YInH$_{6}$ in R$\bar{3}$m, no. 166 by LDA -> density of states N(E) averaged over approximately E$_{F}$ ± 0.2 eV 0.172 states/eV per atom
LaCuBN in P4/nmm by r2SCAN -> density of states N(E) averaged over approximately E$_{F}$ ± 0.2 eV 0.413 states/eV per atom, G$_{H}$ 67.35 GPa, E$_{Hill}$ 173.6 GPa, elastic constant C$_{11}$ 198.2 GPa, elastic constant C$_{12}$ 121.3 GPa, elastic constant C$_{13}$ 92.39 GPa
LaGa$_{3}$Al in I4mm, no. 107 by r2SCAN+rVV10+SOC -> density of states N(E) averaged over approximately E$_{F}$ ± 0.2 eV 0.327 states/eV per atom
AuB in P$\bar{3}$m1, no. 164 by LAK -> density of states N(E) averaged over approximately E$_{F}$ ± 0.2 eV 0.328 states/eV per atom, Fermi velocity averaged over the Fermi surface 8.823 10⁵ m/s